We ran r2SCAN+U on post-perovskite Fe2O3 in Cmcm and found that its m$_e$* is 2.00 m₀.
When C26H29HgNO3 in P1 is calculated with r2SCAN+rVV10, the m$_e$* is 2.00 m₀.
When BaPr2In2O7 in P42/mnm is calculated with r2SCAN meta-GGA, the m$_e$* is 0.38 m₀.
When FMoNa$_3$O$_4$ in Pnma is calculated with r2SCAN meta-GGA, the m$_e$* is 7.40 m₀.
When C$_{10}$H$_{10}$F$_6$N$_2$Ti in Ibam is calculated with r2SCAN+rVV10, the m$_e$* is 8.20 m₀.
When CaCrP2O7 in P-1 is calculated with r2SCAN+U, the m$_e$* is 4.60 m₀.
We ran r2SCAN meta-GGA on SrPuRuO6 in P-31c and found that its m$_e$* is 11.00 m₀.
We ran r2SCAN meta-GGA on GaMo$_4$S$_8$ in R3m and found that its m$_e$* is 9.80 m₀.